Within r²SCAN, a Ca dopant on a La site (Ca_La) in tetragonal Ru4LaB4 (P42/n) (1/4 substitution) is found to have an electronic DOS in a window of about ±0.4 eV centered on the Fermi energy of 0.530 states/eV per atom.

orthorhombic WTaZr2Si2 (Pmn21) was studied in TM, where its electronic DOS in a window of about ±0.4 eV centered on the Fermi energy equals 0.302 states/eV per atom.

IrBi3O7 (Cmcm) was studied in HSE06, where its electronic DOS in a window of about ±0.4 eV centered on the Fermi energy equals 0.235 states/eV per atom.

Within r²SCAN, neutral Ge on the N site (Ge_N) in orthorhombic Ta3GeN (Cmcm) (30-atom supercell) is found to have an electronic DOS in a window of about ±0.4 eV centered on the Fermi energy of 0.404 states/eV per atom.

A Bi dopant on a Te site (Bi_Te) (site 2 of 3) in monoclinic HgIn4Te3 (P2/c) (1/12 substitution) was studied in vdW-DF2, where its electronic DOS in a window of about ±0.4 eV centered on the Fermi energy equals 0.387 states/eV per atom.

A vanadium dopant on a Ti site (site 2 of 3) in tetragonal Al9Mo3Ti4 (P4/mmm) (1/8 substitution) was studied in r²SCAN-L, where its electronic DOS in a window of about ±0.4 eV centered on the Fermi energy equals 0.633 states/eV per atom.

A neutral vacancy on the Ir sublattice (V_Ir) (next to 6 Ir, 4 Sc and 4 Ti) in tetragonal Ir4TiSc3 (P4/mmm) (32-atom supercell) was studied in vdW-DF2, where its electronic DOS in a window of about ±0.4 eV centered on the Fermi energy equals 0.540 states/eV per atom.

Within r²SCAN+SOC, a Pd dopant on a Ru site (Pd_Ru) in CsCl-type RuSi (1/16 substitution) is found to have an electronic DOS in a window of about ±0.4 eV centered on the Fermi energy of 0.281 states/eV per atom.

A neutral Au interstitial in Au5Ag7 (Pmm2) (36-atom cell) was studied in HSE06 (remark: doubtful), where its electronic DOS in a window of about ±0.4 eV centered on the Fermi energy equals 0.214 states/eV per atom.

Within r²SCAN+SOC, a neutral vacancy on the Sn sublattice (V_Sn) (site 1 of 6) in monoclinic Sn3Ge2 (Cm) (30-atom supercell) is found to have an electronic DOS in a window of about ±0.4 eV centered on the Fermi energy of 0.237 states/eV per atom.

Within TPSS, neutral interstitial N (N_i) in cubic CuRh2Ge (Fm-3m) (32-atom supercell) is found to have an electronic DOS in a window of about ±0.4 eV centered on the Fermi energy of 0.410 states/eV per atom.

Within r²SCAN, Tl substituting for Ga in LaPdGaAl (R3m) (1 in 8) is found to have an electronic DOS in a window of about ±0.4 eV centered on the Fermi energy of 0.640 states/eV per atom.

A neutral vacancy on the Sr sublattice (V_Sr) (next to 12 Sr) in rhombohedral Ca5Sr3 (R-3m) (32-atom supercell) was studied in r²SCAN, where its electronic DOS in a window of about ±0.4 eV centered on the Fermi energy equals 1.129 states/eV per atom.

Neutral interstitial N (N_i) in trigonal Cu2MgCa2 (P-3m1) (30-atom supercell) was studied in r²SCAN, where its electronic DOS in a window of about ±0.4 eV centered on the Fermi energy equals 0.538 states/eV per atom.

A neutral Al-on-Zn antisite (next to 2 Al and 10 Zn) in Zn7Al (Fm-3m) (32-atom cell) was studied in r²SCAN+D3(BJ), where its electronic DOS in a window of about ±0.4 eV centered on the Fermi energy equals 0.299 states/eV per atom.

Within r²SCAN, a Zr dopant on a Ti site (Zr_Ti) (7-fold site) in tetragonal Ti5Se4 (I4/m) (1/15 substitution) is found to have an electronic DOS in a window of about ±0.4 eV centered on the Fermi energy of 0.741 states/eV per atom.

tetragonal ZrAlSe (P4/nmm) was studied in SCAN+rVV10, where its electronic DOS in a window of about ±0.4 eV centered on the Fermi energy equals 0.672 states/eV per atom.

A Zn dopant on a Sn site (Zn_Sn) in cubic SnRh3 (Pm-3m) (dopant: Zn, 11.1%) was studied in LDA, where its electronic DOS in a window of about ±0.4 eV centered on the Fermi energy equals 1.134 states/eV per atom.

Within r²SCAN, Zn substituting for Ni in WNiAl2 (Fm-3m) (1 in 8) is found to have an electronic DOS in a window of about ±0.4 eV centered on the Fermi energy of 0.691 states/eV per atom.

A Na dopant on a Zr site (Na_Zr) (8-fold site) in hexagonal AlCuNiZr (P-6m2) (1/8 substitution) was studied in r²SCAN+SOC, where its electronic DOS in a window of about ±0.4 eV centered on the Fermi energy equals 0.518 states/eV per atom.

A Li dopant on a Ge site (Li_Ge) in hexagonal Ti5Ge3 (P63/mcm) (dopant: Li, 16.7%) was studied in HSE03, where its electronic DOS in a window of about ±0.4 eV centered on the Fermi energy equals 0.624 states/eV per atom.

Within PBEsol, orthorhombic Al3Ni3PtCo (Amm2) is found to have an electronic DOS in a window of about ±0.4 eV centered on the Fermi energy of 0.693 states/eV per atom.

tetragonal GaInAs2 (P4/mmm) was studied in r²SCAN, where its electronic DOS in a window of about ±0.4 eV centered on the Fermi energy equals 0.478 states/eV per atom, its Hill shear modulus equals 36.64 GPa, its polycrystalline Young's modulus (Hill) equals 94.78 GPa, its ΔE_mix vs. Fm-3m InAs and Fm-3m GaAs equals 42.21 meV/atom, its Voigt-Reuss-Hill Poisson ratio ν_VRH equals 0.293 and its longitudinal wave speed cL in a polycrystal equals 4.365 km/s.

Within OFR2, an Al dopant on a Si site (Al_Si) in tetragonal Mo2LaSi2C (P4/mmm) (1/8 substitution) is found to have an electronic DOS in a window of about ±0.4 eV centered on the Fermi energy of 0.513 states/eV per atom.